Calculated properties

a mean-field microkinetic model on RPBE//rev-vdW-DF2 (worse than guessing on published processes) gives thermal ALD of CuAl on Al/Cu-terminated η2-CuAl(001) (axes b < c < a) from [Cu(iPr-amd)]2, then Al(CH3)2Cl, then H2 (doses: 10 Pa for 2 s then 100 Pa for 10 s then 100 Pa for 10 s, with 5 s purges, iPr-amd: N,N'-diisopropylacetamidinate) (remark: this model missed its lab check; growth from the precursor alone may be false; the precursor already loosens a ligand as it lands; the model has no sink for the precursor's carbon, so any that stays limits growth; saturation is unsure, as dense layers rebuild the surface; no growth of CuAl; that may be false, as this functional puts deposition too far uphill; not yet steady) a net Al growth per cycle at 100 °C of 0.00 atoms/nm² and a net Cu growth per cycle at 100 °C of 0.012 atoms/nm².